Computed values

When a surface Cu atom (bonded to 8 Cu, and to 2 C of the adsorbate; 0.1 Å above the adsorbate-free surface's top heavy atom; one of 2 alike) beside reacted MgCp2 (split into C5H5Mg (on Cu) and C5H5 (on Cu)) on bare Cu(100) (coverage 0.99 per nm²) is calculated with RPBE ΔSCF on r2SCAN+rVV10 geometries (remark: its lab check passed, but had no case like this; other products may be lower), the Cu 2p3/2 binding energy (referenced to the Fermi level, calibrated to one measured line) is 932.65 eV and the Cu 2p3/2 CLS relative to the substrate component is -0.16 eV.